With PBEsol + a Boltzmann size-effect model, we obtain for GaRhLi2 [No. 216] (single-crystalline, specularity parameter p = 0, average over crystal orientations) (remark: not checked against measurements; its bulk resistivity comes from a calculation that missed its lab check) a 295 K resistivity of a square nanowire, 5 nm × 5 nm cross-section of 25.8 μΩ·cm, a 295 K resistivity of a square nanowire, 10 nm × 10 nm cross-section of 16.7 μΩ·cm, a 295 K resistivity of a square nanowire, 20 nm × 20 nm cross-section of 12.0 μΩ·cm and a 295 K resistivity of a square nanowire, 50 nm × 50 nm cross-section of 9.32 μΩ·cm.
Calculations on θ-CuGa2 [P4/mmm] (averaged over orientations, single crystal with fully diffuse surfaces) with r²SCAN + a Boltzmann size-effect model (remark: not checked against measurements; its bulk resistivity comes from a calculation that missed its lab check) yield a 295 K resistivity of a square nanowire, 5 nm × 5 nm cross-section of 28.1 μΩ·cm, a 295 K resistivity of a square nanowire, 10 nm × 10 nm cross-section of 17.7 μΩ·cm, a 295 K resistivity of a square nanowire, 20 nm × 20 nm cross-section of 12.4 μΩ·cm and a 295 K resistivity of a square nanowire, 50 nm × 50 nm cross-section of 9.24 μΩ·cm.
Calculations on LuGa3 [Pm-3m] ((111) top surface, current in that plane and perpendicular to [10-1], single crystal with fully diffuse surfaces) with r²SCAN + a Boltzmann size-effect model (remark: not checked against measurements; its bulk resistivity comes from a calculation that missed its lab check) yield a 295 K resistivity of a square nanowire, 5 nm × 5 nm cross-section of 30.8 μΩ·cm, a 295 K resistivity of a square nanowire, 10 nm × 10 nm cross-section of 21.4 μΩ·cm and a 295 K resistivity of a square nanowire, 20 nm × 20 nm cross-section of 16.8 μΩ·cm.
Calculations on Rh2CaGe2 [No. 139] (single-crystalline, specularity parameter p = 0, average over crystal orientations) with r²SCAN + a Boltzmann size-effect model (remark: not checked against measurements; its bulk resistivity comes from a calculation that missed its lab check) yield a 295 K resistivity of a square nanowire, 5 nm × 5 nm cross-section of 52.1 μΩ·cm, a 295 K resistivity of a square nanowire, 10 nm × 10 nm cross-section of 33.0 μΩ·cm, a 295 K resistivity of a square nanowire, 20 nm × 20 nm cross-section of 23.3 μΩ·cm and a 295 K resistivity of a square nanowire, 50 nm × 50 nm cross-section of 17.5 μΩ·cm.
Calculations on ScRu2 [P63/mmc] (averaged over orientations, single crystal with fully diffuse surfaces) with r²SCAN + a Boltzmann size-effect model (remark: not checked against measurements; its bulk resistivity comes from a calculation that missed its lab check) yield a 295 K resistivity of a square nanowire, 5 nm × 5 nm cross-section of 87.8 μΩ·cm, a 295 K resistivity of a square nanowire, 10 nm × 10 nm cross-section of 75.6 μΩ·cm, a 295 K resistivity of a square nanowire, 20 nm × 20 nm cross-section of 69.8 μΩ·cm and a 295 K resistivity of a square nanowire, 50 nm × 50 nm cross-section of 66.5 μΩ·cm.
Calculations on Ni2LiSi [No. 225] (J ∥ [10-1] on (111), single crystal, Fuchs-Sondheimer-type diffuse surfaces with p = 0) with r²SCAN + a Boltzmann size-effect model (remark: not checked against measurements; its bulk resistivity comes from a calculation that missed its lab check) yield a 295 K resistivity of a square nanowire, 5 nm × 5 nm cross-section of 20.8 μΩ·cm, a 295 K resistivity of a square nanowire, 10 nm × 10 nm cross-section of 13.7 μΩ·cm and a 295 K resistivity of a square nanowire, 20 nm × 20 nm cross-section of 9.97 μΩ·cm.
Calculations on Ga2RuLi [No. 225] (single-crystalline, specularity parameter p = 0, average over crystal orientations) with RPBE + a Boltzmann size-effect model (remark: not checked against measurements; its bulk resistivity comes from a calculation that missed its lab check) yield a 295 K resistivity of a square nanowire, 5 nm × 5 nm cross-section of 37.7 μΩ·cm, a 295 K resistivity of a square nanowire, 10 nm × 10 nm cross-section of 28.8 μΩ·cm, a 295 K resistivity of a square nanowire, 20 nm × 20 nm cross-section of 24.5 μΩ·cm and a 295 K resistivity of a square nanowire, 50 nm × 50 nm cross-section of 22.1 μΩ·cm.
Calculations on V3B4 [Immm] ((001) top surface, current along [100], single crystal with fully diffuse surfaces) with r²SCAN + a Boltzmann size-effect model (remark: not checked against measurements; its bulk resistivity comes from a calculation that missed its lab check) yield a 295 K resistivity of a square nanowire, 5 nm × 5 nm cross-section of 24.2 μΩ·cm, a 295 K resistivity of a square nanowire, 10 nm × 10 nm cross-section of 16.1 μΩ·cm and a 295 K resistivity of a square nanowire, 20 nm × 20 nm cross-section of 12.1 μΩ·cm.
Calculations on alpha-ThSi2-type lanthanum disilicide (J ∥ [100] on (001), single crystal, Fuchs-Sondheimer-type diffuse surfaces with p = 0) with r²SCAN + a Boltzmann size-effect model (remark: not checked against measurements; its bulk resistivity comes from a calculation that missed its lab check) yield a 295 K resistivity of a square nanowire, 5 nm × 5 nm cross-section of 45.2 μΩ·cm, a 295 K resistivity of a square nanowire, 10 nm × 10 nm cross-section of 33.8 μΩ·cm and a 295 K resistivity of a square nanowire, 20 nm × 20 nm cross-section of 27.8 μΩ·cm.
With r²SCAN + a Boltzmann size-effect model, we obtain for Be2Re [No. 194] ((11-20)-oriented single crystal, current in the (11-20) plane at 90° to [0001], completely diffuse boundary scattering at the surfaces) (remark: not checked against measurements; its bulk resistivity comes from a calculation that missed its lab check) a 295 K resistivity of a square nanowire, 5 nm × 5 nm cross-section of 37.7 μΩ·cm, a 295 K resistivity of a square nanowire, 10 nm × 10 nm cross-section of 27.2 μΩ·cm and a 295 K resistivity of a square nanowire, 20 nm × 20 nm cross-section of 22.0 μΩ·cm.
Calculations on Pd2Nb [No. 71] (J ∥ [010] on (101), single crystal, Fuchs-Sondheimer-type diffuse surfaces with p = 0) with r²SCAN + a Boltzmann size-effect model (remark: not checked against measurements; its bulk resistivity comes from a calculation that missed its lab check) yield a 295 K resistivity of a square nanowire, 5 nm × 5 nm cross-section of 27.7 μΩ·cm, a 295 K resistivity of a square nanowire, 10 nm × 10 nm cross-section of 19.0 μΩ·cm and a 295 K resistivity of a square nanowire, 20 nm × 20 nm cross-section of 14.8 μΩ·cm.
Calculations on SnNi3 [No. 59] ((110) surface on top, [001] current flow, single-crystal, purely diffuse surfaces, a the shorter of the a and b axes) with r²SCAN + a Boltzmann size-effect model (remark: not checked against measurements; its bulk resistivity comes from a calculation that missed its lab check) yield a 295 K resistivity of a square nanowire, 5 nm × 5 nm cross-section of 29.1 μΩ·cm, a 295 K resistivity of a square nanowire, 10 nm × 10 nm cross-section of 18.0 μΩ·cm and a 295 K resistivity of a square nanowire, 20 nm × 20 nm cross-section of 12.5 μΩ·cm.
With r²SCAN + a Boltzmann size-effect model, we obtain for CrB-type VB [Cmcm] ((110) top surface, current in that plane and perpendicular to [001], single crystal with fully diffuse surfaces) (remark: not checked against measurements; its bulk resistivity comes from a calculation that missed its lab check) a 295 K resistivity of a square nanowire, 5 nm × 5 nm cross-section of 33.5 μΩ·cm, a 295 K resistivity of a square nanowire, 10 nm × 10 nm cross-section of 21.3 μΩ·cm and a 295 K resistivity of a square nanowire, 20 nm × 20 nm cross-section of 15.1 μΩ·cm.
Calculations on GaPtLi2 [No. 216] (single-crystalline, specularity parameter p = 0, average over crystal orientations) with r²SCAN + spin-orbit coupling + a Boltzmann size-effect model (remark: not checked against measurements; its bulk resistivity comes from a calculation that missed its lab check) yield a 295 K resistivity of a square nanowire, 5 nm × 5 nm cross-section of 26.3 μΩ·cm, a 295 K resistivity of a square nanowire, 10 nm × 10 nm cross-section of 17.5 μΩ·cm, a 295 K resistivity of a square nanowire, 20 nm × 20 nm cross-section of 13.1 μΩ·cm and a 295 K resistivity of a square nanowire, 50 nm × 50 nm cross-section of 10.5 μΩ·cm.
With r²SCAN + a Boltzmann size-effect model, we obtain for C15 ScAl2 (J ∥ [110] on (001), single crystal, Fuchs-Sondheimer-type diffuse surfaces with p = 0) (remark: not checked against measurements; its bulk resistivity comes from a calculation that missed its lab check) a 295 K resistivity of a square nanowire, 5 nm × 5 nm cross-section of 41.9 μΩ·cm, a 295 K resistivity of a square nanowire, 10 nm × 10 nm cross-section of 28.9 μΩ·cm and a 295 K resistivity of a square nanowire, 20 nm × 20 nm cross-section of 22.2 μΩ·cm.
Calculations on Pd2Ta [No. 71] (J ∥ [100] on (001), single crystal, Fuchs-Sondheimer-type diffuse surfaces with p = 0) with r²SCAN + a Boltzmann size-effect model (remark: not checked against measurements; its bulk resistivity comes from a calculation that missed its lab check) yield a 295 K resistivity of a square nanowire, 5 nm × 5 nm cross-section of 26.9 μΩ·cm, a 295 K resistivity of a square nanowire, 10 nm × 10 nm cross-section of 19.9 μΩ·cm and a 295 K resistivity of a square nanowire, 20 nm × 20 nm cross-section of 16.3 μΩ·cm.
With r²SCAN + a Boltzmann size-effect model, we obtain for Cu2Al3 [P-3m1] ((10-11) top surface, current along [-12-10], single crystal with fully diffuse surfaces) (remark: not checked against measurements; its bulk resistivity comes from a calculation that missed its lab check) a 295 K resistivity of a square nanowire, 5 nm × 5 nm cross-section of 35.2 μΩ·cm, a 295 K resistivity of a square nanowire, 10 nm × 10 nm cross-section of 20.5 μΩ·cm and a 295 K resistivity of a square nanowire, 20 nm × 20 nm cross-section of 13.1 μΩ·cm.
With r²SCAN + a Boltzmann size-effect model, we obtain for IrZr [No. 63] (J ∥ [100] on (001), single crystal, Fuchs-Sondheimer-type diffuse surfaces with p = 0) (remark: not checked against measurements; its bulk resistivity comes from a calculation that missed its lab check) a 295 K resistivity of a square nanowire, 5 nm × 5 nm cross-section of 14.3 μΩ·cm, a 295 K resistivity of a square nanowire, 10 nm × 10 nm cross-section of 11.1 μΩ·cm and a 295 K resistivity of a square nanowire, 20 nm × 20 nm cross-section of 9.32 μΩ·cm.
With r²SCAN + a Boltzmann size-effect model, we obtain for BiLi [No. 123] (single-crystalline, specularity parameter p = 0, average over crystal orientations) (remark: not checked against measurements; its bulk resistivity comes from a calculation that missed its lab check) a 295 K resistivity of a square nanowire, 5 nm × 5 nm cross-section of 37.7 μΩ·cm, a 295 K resistivity of a square nanowire, 10 nm × 10 nm cross-section of 25.4 μΩ·cm, a 295 K resistivity of a square nanowire, 20 nm × 20 nm cross-section of 19.4 μΩ·cm and a 295 K resistivity of a square nanowire, 50 nm × 50 nm cross-section of 16.0 μΩ·cm.
With r²SCAN + a Boltzmann size-effect model, we obtain for diplatinum silicide [No. 139] ((001)-oriented single crystal, current in the (001) plane at 90° to [100], completely diffuse boundary scattering at the surfaces) (remark: not checked against measurements; its bulk resistivity comes from a calculation that missed its lab check) a 295 K resistivity of a square nanowire, 5 nm × 5 nm cross-section of 43.9 μΩ·cm, a 295 K resistivity of a square nanowire, 10 nm × 10 nm cross-section of 24.3 μΩ·cm and a 295 K resistivity of a square nanowire, 20 nm × 20 nm cross-section of 14.4 μΩ·cm.
Calculations on delta′-Al3Li [Pm-3m] ((001) top surface, current along [100], single crystal with fully diffuse surfaces) with r²SCAN + a Boltzmann size-effect model (remark: not checked against measurements; its bulk resistivity comes from a calculation that missed its lab check) yield a 295 K resistivity of a square nanowire, 5 nm × 5 nm cross-section of 21.8 μΩ·cm, a 295 K resistivity of a square nanowire, 10 nm × 10 nm cross-section of 13.1 μΩ·cm and a 295 K resistivity of a square nanowire, 20 nm × 20 nm cross-section of 8.65 μΩ·cm.
Calculations on InCu4Mg [No. 216] (single-crystalline, specularity parameter p = 0, average over crystal orientations) with PBEsol + a Boltzmann size-effect model (remark: not checked against measurements; its bulk resistivity comes from a calculation that missed its lab check) yield a 295 K resistivity of a square nanowire, 5 nm × 5 nm cross-section of 26.1 μΩ·cm, a 295 K resistivity of a square nanowire, 10 nm × 10 nm cross-section of 17.3 μΩ·cm, a 295 K resistivity of a square nanowire, 20 nm × 20 nm cross-section of 12.8 μΩ·cm and a 295 K resistivity of a square nanowire, 50 nm × 50 nm cross-section of 10.2 μΩ·cm.
Calculations on Pt2MgCa2 [No. 71] (J ∥ [11-1] on (101), single crystal, Fuchs-Sondheimer-type diffuse surfaces with p = 0) with r²SCAN + a Boltzmann size-effect model (remark: not checked against measurements; its bulk resistivity comes from a calculation that missed its lab check) yield a 295 K resistivity of a square nanowire, 5 nm × 5 nm cross-section of 49.0 μΩ·cm, a 295 K resistivity of a square nanowire, 10 nm × 10 nm cross-section of 29.9 μΩ·cm and a 295 K resistivity of a square nanowire, 20 nm × 20 nm cross-section of 20.1 μΩ·cm.
With r²SCAN + a Boltzmann size-effect model, we obtain for Re3N [No. 187] ((11-20)-oriented single crystal, current in the (11-20) plane at 90° to [1-100], completely diffuse boundary scattering at the surfaces) (remark: not checked against measurements; its bulk resistivity comes from a calculation that missed its lab check) a 295 K resistivity of a square nanowire, 5 nm × 5 nm cross-section of 16.5 μΩ·cm, a 295 K resistivity of a square nanowire, 10 nm × 10 nm cross-section of 13.5 μΩ·cm and a 295 K resistivity of a square nanowire, 20 nm × 20 nm cross-section of 12.1 μΩ·cm.